Calculations on the reaction SiH3CH3* → SiH2CH3* + H* on Si-terminated IrSi(011) (axes b < a < c) precovered with 8.9 CH3 per nm² (1.57 nm² of surface per periodic cell) with r2SCAN+rVV10//rev-vdW-DF2 (remark: the same calculation in rev-vdW-DF2 missed its lab check on clean surfaces' barriers; the layer has a lower arrangement that the search missed; counts from the reactant's rearranged layer; the top may be too high, as its layer is in a higher form than the reactant's) yield a reverse barrier referenced to the products adsorbed separately of 3.29 eV and an ETS relative to the gas-phase reactant of 1.72 eV.

Calculations on the reaction CH3CH2I* → CH2CH2I* + H* on Mo(110) precovered with 10.7 O per nm² (1.12 nm² cell) with RPBE//rev-vdW-DF2 (remark: the layer rearranges into a higher form than its reference, and a lower one may exist; the layer rearranges into a lower form than its reference; the layer has a lower arrangement that the search missed; the barrier may be too high, as the path starts above the reactants' lowest state; further bonds break past the saddle) yield a reverse barrier referenced to the products adsorbed separately of 0.75 eV.

With RPBE//rev-vdW-DF2, we obtain for N2 dissociation (N2* → 2 N*) on Ru(10-15) with 8.9 preadsorbed NH per nm² (1.35 nm² of surface per periodic cell) (remark: the layer rearranges into a higher form than its reference, and a lower one may exist; the barrier may be too high, as the path starts above the reactants' lowest state) a reverse barrier referenced to the products adsorbed separately of 0.40 eV.

With r2SCAN+rVV10//rev-vdW-DF2, we obtain for the reaction H2O* + O* → 2 OH* on Si-terminated NbSi2(10-12) precovered with 13.7 O per nm² (1.53 nm² of surface per periodic cell) (remark: the same calculation in rev-vdW-DF2 missed its lab check on clean surfaces' barriers; the surface itself rearranges; the layer has a lower arrangement that the search missed; the layer rearranges into a higher form than its reference, and a lower one may exist; may include a further rebuilding of the surface; the barrier may be too low, as DFT didn't follow the whole path) a reverse barrier referenced to the products adsorbed separately of 2.96 eV.